First-principles data

Compound, Symmetry, System, Theory, Remark, Result
Cd3Zn3S4Se2, C2, "(100) surface, 6.0 Å film", rev-vdW-DF2, doubtful: it includes the strain energy of another functional's geometry, γ_surf 0.50 J m⁻²
cubic titanium manganese cobalt germanide (TiMnCoGe), No. 216, "neutral antisite Co on the Ge sublattice, 32-atom cell", DFT-PBEsol, "doubtful: the moment doesn't fit the electron count, so bands are partly filled on this k-mesh", net μ_spin per cell 4.781 Bohr magnetons; maximum local spin moment 1.809 Bohr magnetons
trigonal strontium palladium bismuth antimonide (Sr3Pd4Bi2Sb2), No. 164, "Pb-for-Bi substitution, 1 in 8", r²SCAN-L, -, density of states within about 0.4 eV of the Fermi energy 0.354 states/eV per atom
tetragonal niobium platinum silicide (Nb2PtSi2), No. 127, "Au-for-Pt substitution, 1 in 6", DFT-HSE06, -, density of states within about 0.4 eV of the Fermi energy 0.440 states/eV per atom